Simulation summary

InAl4P5 (space group Pna21) was studied in r2SCANh, where its volume per atom equals 21 Å3/atom. Within r2SCAN+U, CeU2O7 (space group No. 44) is found to have a volume per atom of 12 Å3/atom.